1. low quartz (SiO2), Ir substituting for Si, charge -3, spin 1, about C1 symmetry, nucleus: O with 1 Si at 1.69 Å and 1 Ir at 1.91 Å, part of the defect, 1.91 Å from the atom with the most spin: HSE06 (remark: the ground state is unsure) ¹⁷O A_iso -8.94 MHz, anisotropic ¹⁷O hyperfine coupling constant b (A∥ = a + 2b) -14.5 MHz, net spin within the atom's Voronoi cell 0.192 electrons, PAW-sphere s spin population of the atom 0.003 electrons, PAW-sphere p spin population of the atom 0.147 electrons
2. Au, substitutional Ge impurity: RPBE (remark: the same calculation in PBEsol missed its lab check) Ω_rel 0.9 Å³, formation energy sensitivity to equibiaxial tensile strain in the (111) plane, ∂E_form/∂ε -4 meV/%, strain derivative of the defect formation energy under uniaxial tension along [100] -1 meV/%
3. Pt8In2As in P4/mmm, r2SCAN structure: r2SCAN + Boltzmann transport with a constant mean free path (remark: this method missed its lab check) apparent carrier density 1/(e·abs(⟨RH⟩)) at 295 K 0.804 ×10²² cm⁻³, Hall mobility μH at 295 K per nanometer of mean free path 3.64 cm² V⁻¹ s⁻¹
4. 3C-SiC, Sr substituting for C, charge state +4: HSE06 (remark: from a small supercell, whose images affect the defect strongly) separation between the strontium atom and each of its 4 nearest silicon atoms 2.67 Å
5. polar orthorhombic HfO2 in Pca21, N in an interstitial position, atoms exchanged with reservoirs of the pure elements: rev-vdW-DF2 with HSE06 band edges (remark: a lower state may be missing; not checked against measurements) midgap formation energy 3.98 eV, most stable charge state with the Fermi level at midgap -1 e
6. shorted FeCAP made of (111)-oriented Pca21 ZrO2 and Ru(0001) electrodes, 6 cation planes thick, hcp Ru strained to fit the film, abrupt single-domain model, polarization counted from cubic fluorite, polarized from bottom to top, with one O vacancy in the outermost layer at the top interface, one per 46 Å², neutral cell: LDA on r2SCAN+rVV10 geometries (remark: not checked against measurements) uncorrected vacancy formation energy referenced to O2 at 0 K 4.18 eV
7. decomposition of adsorbed COOH to adsorbed CO and adsorbed OH on Al-terminated θ-CuAl2(001): harmonic transition-state theory on rev-vdW-DF2 (remark: this method missed its lab check on barriers) log10 of the forward rate constant in s⁻¹ at 200 °C 8.3, log10 of the forward rate constant in s⁻¹ at 300 °C 9.0, log10 of the forward rate constant in s⁻¹ at 400 °C 9.5, log10 of the reverse rate coefficient in s⁻¹ per surface site at 300 °C, for unit coverages of the reacting species 2.7
8. Mo in Im-3m, under uniaxial compression along [111], all other stress components relaxed: r²SCAN (remark: not checked against measurements; approximate; only a few wavevectors were tested) ideal strength (true stress, limited by phonon instability) 48.4 GPa, nominal compressive strain at the onset of instability 10.6 %
9. β-Si3N4(0001) with 6.0 NH2 and 6.0 NH per nm², band of the wag of CH2 bonded to C and Si (mixed with the rock of CH3 bonded to C; one mode per cell) at the reacting site after the step N-H* + Si(nPr)Cl3 → N-Si(nPr)Cl2* + HCl, 1.5 nm² cell: PBEsol (remark: such values missed their lab check in r2SCAN+rVV10; the product may have lower forms) vibrational frequency in the harmonic approximation 1165 cm⁻¹
10. gaseous Sb(OH), name: hydroxoantimony: binary-encounter-Bethe (BEB) theory on Hartree-Fock orbitals with an ωB97M-V threshold (remark: not checked against measurements) electron-impact ionisation rate coefficient for Maxwellian electrons at kT = 2 eV 5.4e-16 m³/s, electron-impact ionisation rate coefficient for Maxwellian electrons at kT = 3 eV 3e-15 m³/s, electron-impact ionisation rate coefficient for Maxwellian electrons at kT = 5 eV 1.4e-14 m³/s, electron-impact ionisation rate coefficient for Maxwellian electrons at kT = 10 eV 5.7e-14 m³/s
11. Si, Ir in an interstitial position, total magnetic moment 1 μB for q = 0 and 0 μB for q = -1: HISS (remark: from an extrapolated curve; such barriers missed their lab check, and real ones can be far lower) classical activation energy for hole capture at charge -1, from the CC diagram 0.60 eV
12. amorphous InGaZnO4 of low density (5.24 g/cm³), Zn atom (neighbours O at 1.88, 1.89 and 1.91 Å; nearest metal Ga at 3.02 Å; 2.06 Å from the defect) at an O vacancy (charge +1; the missing O was bonded to 2 Ga and 1 Zn; nearest metals Ga at 1.8 Å, Zn at 2.1 Å, Ga at 2.5 Å, In at 3.4 Å and In at 3.7 Å): r²SCAN (remark: not checked against measurements; a learned potential made the glass; the isotropic part lacks core polarization; this form is never the stable one in HSE06) ⁶⁷Zn isotropic hyperfine parameter A_iso 3.1 MHz, ⁶⁷Zn hyperfine tensor eigenvalue closest to zero 0.2 MHz, ⁶⁷Zn hyperfine principal value (intermediate in magnitude) -1.4 MHz, ⁶⁷Zn hyperfine principal value (largest in magnitude) 10.4 MHz
13. electron-induced heterolytic cleavage of gas-phase Ti(NH2) into the Ti cation and the NH2 anion: B2GP-PLYP-D3(BJ)//ωB97X-D3(BJ) (remark: not checked against measurements) thermochemical threshold at 0 K 9.40 eV
14. the gas-phase dissociative ionization e⁻ + InMe3(NHMe2) → InMe3⁺ + HNMe2 + 2 e⁻: B2GP-PLYP-D3(BJ)//ωB97X-D3(BJ) (remark: not checked against measurements) thermochemical threshold at 0 K 8.79 eV
15. initially bare Cu(111), then modified (added H: 6.1 per nm²), recoil ejection of H from the surface, kick along the outward normal to the H atom, which has 3 H-Cu bonds to the surface and is outermost, 0.66 nm² cell at 0 K, one trajectory after a recoil of 2.816 eV: r2SCAN molecular dynamics peak pull-back force F_max(H) 1.99 eV/Å, upward displacement of the H atom at maximum force 0.89 Å, exit angle relative to the surface normal as the hydrogen breaks free 3 °, E_kin,∥(H) on clearing the surface 0.00 eV, instantaneous kinetic energy of the substrate atoms as the H breaks clear 0.01 eV, maximum displacement magnitude among slab atoms when the H recoil has just cleared the surface 0.02 Å
16. gaseous PhNO2, name: nitrobenzene: r2SCAN-D4//ωB97X-D3(BJ) (remark: this method's mean absolute error is over its lab check's limit) vertical ionization energy 9.80 eV, adiabatic electron affinity 1.20 eV
17. hydrogenated amorphous SiCN with 21 atomic percent hydrogen (simulated as Si46N32C26H28), one Kr atom, saddle-point configuration, bottleneck ring of one model cell (8 Si, 4 C, 4 N), center-to-nearest-atom distance 1.57 Å in the undisturbed glass, minimum contact distance 2.20 Å (Kr···H): r2SCAN+rVV10 (remark: the glass is a bond-switching model) Bader effective charge of krypton 0.00 e, displacement of the most displaced atom of the amorphous host 0.63 Å, strain energy of the glass network 1.13 eV
18. BN in F-43m, Si on B's site, in its lowest form at each charge: r²SCAN (remark: one charge would lose its carrier to a band; not checked against measurements) transition level (1+/1-) above Ev 5.09 eV, rate of change with pressure of ET − EV for the (+1/-1) level 11 meV/GPa, pressure dependence of the (+1/-1) level depth below EC, d(EC − ET)/dP -8 meV/GPa
19. gas-phase dissociative ionization e⁻ + IrCp(CO)(PMe3) → IrCp(PMe3) + CO⁺ + 2 e⁻: ωB97M-V//ωB97X-D3(BJ) (remark: not checked against measurements) thermochemical threshold at 0 K 17.20 eV
20. Si–N bond cleavage by HF together with H3O⁺ in the silicon nitride cluster model Si(OH)3-NH2 in aqueous solution, 3 extra explicit H2O, [preassociated etchant] = 1 M, associative mechanism: PBE0-D3(BJ)/SMD//B3LYP-D4 (remark: this method missed its lab check) ΔGRC relative to isolated reactants (T = 25 °C) -26.5 kJ/mol, G(TS1) − G(separated reactants) for Si–F bond formation with H transfer at 25 °C -8.2 kJ/mol, free energy of the adduct intermediate relative to the isolated reactants at 25 °C -55.0 kJ/mol, free energy of the second transition state (Si–N bond breaking and hydrogen transfer) with respect to the isolated reactants at 25 °C -27.3 kJ/mol, Gibbs free energy of the product complex relative to the separated reactants at 25 °C -104.0 kJ/mol
21. a-In–Ga–Zn–O with cation ratio In:Ga:Zn = 10:1:1, O atom (bonded to 2 In and 1 Ga; 3.14 Å from the defect) at an O vacancy (charge +2; the missing O was bonded to 3 In; nearest metals In at 2.4 Å, In at 2.6 Å, In at 2.9 Å, In at 2.9 Å and Zn at 3.2 Å): r²SCAN (remark: such values missed their lab check; a learned potential made the glass; the sign means little, as η is near 1) ¹⁷O C_Q 4.57 MHz, ηQ 0.95
22. aqueous cleavage of the Hf-O bond of Hf(OH)3-OAl(OH)2(H2O) (a cluster model of doped or mixed HfO2) by H2O2 (keeping its O-O bond), microsolvated by 3 extra waters, 1 mol/L etchant, metal binds the entering ligand first: r2SCAN-D4/SMD//B3LYP-D4 (remark: this method missed its lab check; includes the metal's uptake of water; the metal may hold too few waters; forms with a further bridge, which can be much lower, were left out) ΔG of INT3 vs. separated reactants (bond intact, new ligand other than H2O on the metal, 25 °C) -100.4 kJ/mol, ΔG‡ of TS4 (Hf–O bond scission) measured from the separated reactants at 25 °C -54.8 kJ/mol, Gibbs free energy of the product complex relative to the separated reactants at 25 °C -63.5 kJ/mol
23. the reaction cyclo[CH(SiI)CHCHCHCH]* → (Cp)* + SiI* on Si-terminated NbSi2(10-12): optB88-vdW//rev-vdW-DF2 (remark: not checked against measurements; a pose with a barely broken bond is lower) ΔrE for separately adsorbed species -0.30 eV
24. gas-phase reaction HF + Si(O)(OSiH3)2 → SiF(OH)(OSiH3)2, second reactant: a molecular model of a silanone, which is an Si=O; surface modeled: silica: ωB97X-D3(BJ) ΔrS(298 K, 1 bar) -125.6 J/(mol K), vibrational zero-point term in ΔrH 11.1 kJ/mol
25. amorphous AlOF (a-AlOF), reaction Al* + 3 F* + 3 C2H6(g) → Al vacancy + Al(C2H5)3(g) + 3 HF(g) at a top Al atom (originally bonded to 4 F and 2 O), surface: rebuilt, cell area: 1.39 nm²: ωB97M-V//r2SCAN+rVV10 (remark: r2SCAN+rVV10 missed its lab check on which materials etch; one site of one small amorphous model) ΔE_overall per atom removed 11.48 eV
26. (30-31)[1-210] symmetric tilt grain boundary in AlB2-type TiB2: r²SCAN largest interstitial void radius, measured to the nearest nucleus 1.74 Å
27. layered hexagonal (held flat) Al0.83Sc0.17N with compensating vacancies on 2.08% of the cation sites and compensating vacancies on 2.08% of the N sites, stress-free, one quasi-random Al39Sc8N47 cell: r2SCAN+rVV10 (remark: not checked against measurements) energy above the wurtzite phase 114.0 meV per formula unit
28. adsorbate-free Ir (111) facet, Cl atom (in AlCl2; bonded to Al, and to Ir of the surface) of the adsorbed product of the step AlCl3 → AlCl2* + Cl*, adsorption density 0.98 nm⁻²: r2SCAN+rVV10 (remark: the product may have lower forms) r(Cl-Al) 2.24 Å, d(Cl–Ir_surf) 2.49 Å, height z (z = 0 at the top heavy atom of the adsorbate-free surface) 2.6 Å
29. reaction Ni(dmap)* + O* → Ni(CH3N(CH3)CH2C(CH3)O)* + OH* on Ni(111), dmap: 1-dimethylamino-2-propoxide: optB88-vdW//rev-vdW-DF2 (remark: the same calculation in rev-vdW-DF2 missed its lab check) transition-state energy relative to the separately adsorbed reactants 1.20 eV
30. AlN(0001) with θ(NH2) = 0.75 and θ(NH3) = 0.25 per top-layer Al atom, reaction N-H* + Ru(PhEt)(Et-chd) → N-Ru(Et-chd)(PhEt·H)* (Ru(PhEt)(Et-chd) = (1-ethyl-1,4-cyclohexadiene)(ethylbenzene)ruthenium), A = 1.00 nm², P = 10 Pa: transition-state theory on rev-vdW-DF2//r2SCAN+rVV10 (remark: this method missed its lab check on sticking probabilities; a lower path may exist; crowded by its periodic images; includes a surface proton's move; the polar slab has an unscreened field; the product can fall back, so it assumes a further step that takes 1 s; with estimated vibrations) log10 of the site-normalized net reaction rate in s⁻¹ at 150 °C, with competing channels neglected -32.0, log10 of the site-normalized net reaction rate in s⁻¹ at 250 °C, with competing channels neglected -28.6, log10 of the site-normalized net reaction rate in s⁻¹ at 350 °C, with competing channels neglected -26.7, log10 of the site-normalized net reaction rate in s⁻¹ at 450 °C, with competing channels neglected -25.3
31. clean C54 TiSi2(001) surface, surface Ti atom (bonded to H and 8 Si, and to C of the adsorbate; 0.1 Å above the adsorbate-free surface's top heavy atom) beside intact adsorbed GaMe3, adsorption density 0.64 nm⁻²: r2SCAN+rVV10 (remark: the thin slab distorts; the surface is metastable, as it has a lower form; at best metastable, as a reacted form is lower) r(Ti-H) 2.11 Å, shortest Ti-Si bond distance 2.61 Å, largest bonded Ti–Si distance 2.86 Å, d(Ti–C_ads) 2.61 Å
32. one K atom on a free-standing trigonal-prismatic (1H) MoS2 monolayer missing one S atom from its upper face: r2SCAN+rVV10 (remark: this method missed its lab check) binding energy at the global-minimum site with respect to the free atom, positive if bound 3.02 eV, transition-state energy for penetration relative to the free atom 7.01 eV, energy at the most stable site relative to bulk K -2.10 eV, energy relative to bulk K at the transition state for passing through 7.93 eV, energy at the most stable site relative to an adatom on the pristine sheet -1.08 eV, ΔETS for passing through the sheet (ref. adatom on pristine sheet) 8.95 eV